DFT results

WRh (Pmma); DFT-PBEsol; average DOS within approximately ±0.4 eV of the Fermi level 0.585 states/eV per atom; shear modulus (VRH average) 166.9 GPa; E_Hill 426.9 GPa; Voigt-Reuss-Hill Poisson ratio ν_VRH 0.279; longitudinal wave velocity of the polycrystalline aggregate 5.747 km s⁻¹; polycrystalline shear wave velocity 3.181 km s⁻¹
ReRh5Ni2 (I4/mmm); MACE-MPA-0 (machine-learned potential); V/N 13.6 Å^3/atom